Compound  Case  Theory  Remark  Defect formation energy at mid-gap [eV]
stannite ZnCu2SiS4  zinc-on-copper antisite defect, in the growth regime where the defect forms most readily  r2SCAN with HSE06 band edges  further charges may be stable  0.83